Li2NpRb2Te4 (C2/m)
functional: r²SCAN+rVV10
centroid of the occupied Te 5s PDOS (E_VBM = 0): -9.66 eV
Te 5p orbital occupancy per atom: 4.8
centroid of the occupied Te 5p PDOS (E_VBM = 0): -1.25 eV

BrCl2IIn4 (P2/m)
functional: r²SCAN+rVV10
centroid of the occupied Br 4p PDOS (E_VBM = 0): -3.25 eV
Cl 3p orbital occupancy per atom: 5.5
centroid of the occupied Cl 3p PDOS (E_VBM = 0): -3.08 eV

SSeSnSr (Pmm2)
functional: r²SCAN+rVV10
centroid of the occupied S 3p PDOS (E_VBM = 0): -3.23 eV

Ga2Te5 (I4/m)
functional: r²SCAN+rVV10
centroid of the occupied Te 5p PDOS (E_VBM = 0): -2.35 eV

Cl12CsNa3Pb4 (Im-3)
functional: r²SCAN+rVV10
centroid of the occupied Cl 3p PDOS (E_VBM = 0): -2.49 eV

Bi3K3SnTe8 (R-3m)
functional: r²SCAN+rVV10
centroid of the occupied Sn 5s PDOS (E_VBM = 0): -7.10 eV
Sn 5p orbital occupancy per atom: 2.2
Te 5s orbital occupancy per atom: 1.8
centroid of the occupied Te 5s PDOS (E_VBM = 0): -10.13 eV
Te 5p orbital occupancy per atom: 4.6
centroid of the occupied Te 5p PDOS (E_VBM = 0): -1.52 eV

CrKP2S3Se4 (C2)
functional: r²SCAN+rVV10
centroid of the occupied Se 4p PDOS (E_VBM = 0): -2.12 eV
S 3p orbital occupancy per atom: 4.5
centroid of the occupied S 3p PDOS (E_VBM = 0): -3.00 eV

CsCu2Se4Ta (Ama2)
functional: r²SCAN+rVV10
centroid of the occupied Se 4p PDOS (E_VBM = 0): -2.87 eV